{"compound": "HgMg₁₃Si₇", "space_group": "R3", "method": "r2SCAN meta-GGA", "G [GPa]": 49, "tensile modulus [GPa]": 114}
{"compound": "MnZn₂O₃", "space_group": "Cc", "method": "r2SCAN+U", "maximum on-site magnetic moment [Bohr magnetons]": 4.04, "μ_0M_s [T]": 0.00, "energy change from FM to the most stable non-FM ordering [meV per magnetic atom]": -36}
{"compound": "HgEr", "space_group": "Pm3̄m", "method": "r2SCAN meta-GGA", "G [GPa]": 32, "tensile modulus [GPa]": 84}
{"compound": "GaBeAsTe", "space_group": "Pmn2₁", "method": "r2SCAN+rVV10", "calculated E_g (direct) [eV]": 1.31}
{"compound": "Cu₂Si₂As₃P", "space_group": "Pmn2₁", "method": "r2SCAN meta-GGA", "ρ_calc [g/cm3]": 4.67, "E_hull (compound itself excluded from the hull) [meV per atom]": 57, "cohesive energy per atom [eV per atom]": 3.71, "DOS(E_F) [per eV per atom]": 0.45}
{"compound": "BiAuNa₂", "space_group": "Cmcm", "method": "r2SCAN+rVV10", "bulk modulus B [GPa]": 28}
{"compound": "ZnRu₄Si₃", "space_group": "R3̄m", "method": "r2SCAN meta-GGA", "bulk modulus B [GPa]": 262}
{"compound": "TlCsCl₂", "space_group": "Fm3̄m", "method": "r2SCAN meta-GGA", "calculated E_g (direct) [eV]": 4.63}